Simulation summary

crystal  symmetry  system  theory  remark  result
Pt3TeSSe4  P3m1  -  vdW-DF-cx  -  near-Fermi-level density of states (DOS, window half-width ≈ 0.4 eV) 0.277 states/eV per atom
Ir2Pt6GeSi7  Pm  neutral Si vacancy (site 2 of 7), 32-atom cell  PBEsol  -  near-Fermi-level density of states (DOS, window half-width ≈ 0.4 eV) 0.257 states/eV per atom
tantalum niobium carbide TaNb2C3  P4/nmm, No. 129  -  SG4  -  near-Fermi-level density of states (DOS, window half-width ≈ 0.4 eV) 0.338 states/eV per atom
Zr3C2  R-3m  -  r²SCAN  -  near-Fermi-level density of states (DOS, window half-width ≈ 0.4 eV) 0.500 states/eV per atom
Zr3GeS2Se6  P1, No. 1  -  LDA (VWN)  -  near-Fermi-level density of states (DOS, window half-width ≈ 0.4 eV) 0.347 states/eV per atom
tantalum cobalt telluride TaCoTe5  Cmcm, No. 63  -  rVV10  -  near-Fermi-level density of states (DOS, window half-width ≈ 0.4 eV) 0.644 states/eV per atom; isotropic shear modulus μ (Hill approximation) 17.91 GPa; Hill-averaged Young's modulus 46.77 GPa; Hill-averaged Poisson ratio 0.306
Mn3ReO6  P21/c  -  TASK  not the ground state  near-Fermi-level density of states (DOS, window half-width ≈ 0.4 eV) 0.272 states/eV per atom; spin polarisation of the electronic states near the Fermi level 37.39 %
titanium molybdenum telluride TiMoTe4  P-3m1, No. 164  -  HSE06  -  near-Fermi-level density of states (DOS, window half-width ≈ 0.4 eV) 0.129 states/eV per atom
HfTiIr4Zn2  P4/mmm  -  HSEsol  doubtful  near-Fermi-level density of states (DOS, window half-width ≈ 0.4 eV) 0.100 states/eV per atom
BaLa2Zn3 intermetallic  P4/mmm, No. 123  neutral Zn vacancy defect (14-fold site), 24-atom cell  HSE06  -  near-Fermi-level density of states (DOS, window half-width ≈ 0.4 eV) 0.799 states/eV per atom
ordered Sn0.5Si3.5C  Cm, No. 8  neutral Si vacancy defect (site 7 of 7), 30-atom cell  GFN1-xTB (tight binding)  -  near-Fermi-level density of states (DOS, window half-width ≈ 0.4 eV) 0.248 states/eV per atom
zirconium gallium carbide Zr3GaC2  P6_3/mmc, No. 194  neutral Zr self-interstitial, 36-atom cell  r²SCAN  -  near-Fermi-level density of states (DOS, window half-width ≈ 0.4 eV) 0.242 states/eV per atom